Sn6Te3Se2S [C2/m] by r2SCAN+rVV10 => absorption of a small sphere in water (400 to 700 nm) 8.4 μm²/μm³, absorption of a small sphere in water (700 to 1350 nm) 1.7 μm²/μm³